Calculated properties

Formula & Symmetry & System & Method & Remark & Result \\
\hline
lead hafnium titanium oxide (Pb₂HfTiO₆) & P4mm & substitutional indium on the lead site (InPb), site fraction 1/6 & HSE & doubtful & computed widest gap near the Fermi level 1.403 eV \\
Bi₂Sb₄Se₃Te₆ & - & substitutional tin on the antimony site (SnSb) (site 1 of 2) in a sheet, 12.5% Sn substitution & GGA-PBE & - & computed widest gap near the Fermi level 0.400 eV; computed gap between filled and empty levels 0.000 eV \\